According to PBEsol, Pb2PdZr6 in P-62m, No. 189 has a total magnetic moment per atom of 0.00 μ_B/atom.

According to phonons alone in r2SCAN, at 300 K, BeCu2 in I4/mmm, No. 139 has a mean free path of conduction electrons at room temperature with the r2SCAN meta-GGA of 18.5 nm.

According to r2SCAN+rVV10, Cs2TeSe2S2 in C2/m, No. 12 has a total magnetic moment per atom of 0.00 μ_B/atom.

At the Boltzmann equation in r2SCAN level, BaZrTe3 in Pnma (temperature: 300) shows a Tr(κL)/3 at room temperature from DFT (r2SCAN) and the Boltzmann transport equation of 1.04 W m-1 K-1.

At the r2SCAN+rVV10 level, ZnRa2N2 in I4/mmm, No. 139 shows a lightest principal electron mass of 0.42 m_0, a maximum directional electron effective mass of 1.24 m_0, a m*_DOS,e of 1.79 m_0, an energy separation to the next conduction band at the CBM of 0.79 eV, a minimum interband spacing to the next-higher band over near-edge electron states of 0.67 eV and an energy of the lowest opposite-spin conduction state above the conduction band minimum of 0.00 eV.

According to r2SCAN, LuCs2F5 in I-4m2, No. 119 has a formation energy from the elements of -3.63 eV/atom.

According to r2SCAN+rVV10, GaSi2N2 in P-3m1, No. 164 has a transparency bandwidth above the lowest plasmon energy of 0.00 eV, a hyperbolic bandwidth of 2.20 eV, a CIELAB chroma C*ab of 10, a lightness L* of 86, a CIE a* of -3 and a b* (yellowness/blueness) of 10.

At the r2SCAN level, Ti9Nd8O24S6 in C2/m, No. 12 (remark: 4f moments left out) shows a total magnetic moment per atom of 0.00 μ_B/atom.

According to r2SCAN, NiLi3H3 in P4/mmm, No. 123 has a volume per atom of 8.3 Å3/atom.

According to r2SCAN+rVV10, NbCu3Se3S in R3m, No. 160 has a total magnetic moment per atom of 0.00 μ_B/atom.

According to r2SCAN, PbGaNb6 in Pm-3, No. 200 (remark: the magnetic order is undecided) has a total magnetic moment per atom of 0.20 μ_B/atom.

At the r2SCAN+rVV10 level, RbB2F7 in P1, No. 1 (remark: without LO-TO splitting) shows a top zone-centre optical mode of 1259 cm⁻¹.